Computed values

crystal, symmetry, case, method, remark, shortest distance between two atoms [Å]
Ag2Ni3Sn2, C2/m, -, PBEsol, -, 2.515
GeSiN2O, "Cc, #9", -, PBE, -, 1.637
CoCu, "C2/m, #12", -, PBE, -, 2.448
α-bismuth sesquioxide, -, -, PBEsol, -, 2.158
WMoN, "P2/m, #10", -, PBE, -, 2.147
barium diselenide, "C2/c, #15", -, r²SCAN, -, 2.420
In3Al2GaN6, "Cm, #8", -, PBEsol, -, 1.864
CoAl6, "C2/m, #12", -, PBE, -, 2.525
ordered Ta0.5Nb0.5C, "C2/m, #12", -, PBEsol, -, 2.202
ordered Ga0.6Al0.4As0.2Sb0.8, "Cm, #8", -, PBEsol, -, 2.472
In2GaAs2Sb, Cm, -, r²SCAN, -, 2.456
PbSn2O3, "P2_1/m, #11", -, PBEsol, -, 2.164
TiGeSi, C2/c, -, PBE, -, 2.579
zinc germanium dinitride, "P2_1/c, #14", -, PBEsol, -, 1.863
WMo5, "P2/m, #10", -, PBEsol, -, 2.705
HfTi2, "C2/m, #12", -, LDA, -, 2.718
In2GaAl2As5, Cm, -, PBE, -, 2.466
GaAl6, C2/m, -, PBEsol, -, 2.834
ordered Cd0.4Hg0.6Se0.4Te0.6, "Cm, #8", -, r²SCAN, -, 2.657
Ag2CuAl2, "C2/m, #12", -, PBE, -, 2.730
Ga2AlAs3, "Cm, #8", -, PBEsol, -, 2.458
InGaS3, "Cc, #9", -, PBEsol, -, 2.225
Hf4PtCd, "C2/m, #12", -, PBEsol, -, 2.856
TiSiN2O, "Cc, #9", -, PBEsol, -, 1.637
GeSi2N4, "P2_1/m, #11", -, LDA, -, 1.725
TaP4, C2/c, -, PBEsol, -, 2.200
cubic tripotassium antimonide(110) surface, -, 11.6 Å thick layer, LDA, "doubtful: the cells may differ in a second way, such as a distortion that only some of them made, so their differences needn't come from the stated change", 3.361
InAl3N4, Cm, -, PBEsol, -, 1.860
monoclinic GaAlO3, -, -, PBEsol, -, 1.834
Ba2Ca5, "C2/m, #12", -, PBEsol, -, 3.781
CdSbS2Br, "C2/m, #12", -, PBEsol, -, 2.507